Computed values

Ti3V2CrN6 (C2/m) / r2SCAN+rVV10 / V/N: 9.2 Å³/atom
ordered ZnS0.5Te0.5 (P-4m2), +0.8% uniaxial strain along [001] / r²SCAN / avg. transverse strain ε_T: -0.280 %
HfCs2Cl4Br2 (C2/m), +1% biaxial strain in the (100) plane / r²SCAN / V/N: 33.6 Å³/atom
ordered Rb0.5Li0.5I (Immm) / PET-OMat-S (machine-learned potential) / Γ-point frequency of the computational cell's topmost phonon branch: 309.5 1/cm
Sr2MnO3 (Immm) / GGA-PBEsol / total magnetic moment per atom: 0.53 μB/atom
BaSrAl4O8 (P1) / GGA-PBEsol / electron effective mass m*: 0.42 m0
HfPd6Zn (P4/mmm), +1.5% biaxial strain in the (001) plane, other dimensions held / r²SCAN (remark: without LO-TO splitting) / highest optical phonon frequency at Γ: 194 1/cm
B4PAsSb2 (R3m) / r²SCAN / enthalpy of formation: 0.13 eV atom⁻¹